{"compound": "SnGe₇Se₈", "space_group": "Cm, #8", "method": "PET-OMat-S (machine-learned potential)", "remark": "doubtful: it includes the strain energy of another functional's geometry", "energy of mixing from SnSe and GeSe in the Pnma structure [meV/atom]": 2.657}